{"formula": "(101) surface of α-cristobalite SiO2 with 4.9 Q³ silanols/nm²", "case": "band of the bend of OH bonded to Si and Sn (one mode per cell) at the reacting site after the step Sn-O-H* + HfCl4 → Sn-O-HfCl3* + HCl (earlier: SnCl4 binds at O-H and loses Cl as HCl, then H2O replaces the grafted group's Cl with OH, releasing HCl (three times)), 1.6 nm² surface cell", "xc": "PBEsol", "remark": "such values missed their lab check in r2SCAN+rVV10; the product may have lower forms", "harmonic wavenumber [cm-1]": 1098}